Calculated properties

Calculations on the Li-Al compound Li3Al2 [R-3m] (cell and coordinates from the r²SCAN meta-GGA) with LAK yield a ρ₀λ product along a (constant mean free path approximation) of 16.4 ×10⁻¹⁶ Ω m², a product of bulk resistivity and electron mean free path for current along c, with constant mean free path of 18.8 ×10⁻¹⁶ Ω m² and a product of bulk resistivity and electron mean free path ρ0λ (constant λ, conductivity averaged over directions) of 17.1 ×10⁻¹⁶ Ω m². Calculations on LaAu2 [P6/mmm] (r2SCAN structure) with r2SCAN meta-GGA (remark: the lattice has imaginary phonons at 295 K in one or more functionals) yield a ρ₀λ product along a (constant mean free path approximation) of 10.9 ×10⁻¹⁶ Ω m², a product of bulk resistivity and electron mean free path for current along c, with constant mean free path of 16.4 ×10⁻¹⁶ Ω m² and a product of bulk resistivity and electron mean free path ρ0λ (constant λ, conductivity averaged over directions) of 12.3 ×10⁻¹⁶ Ω m².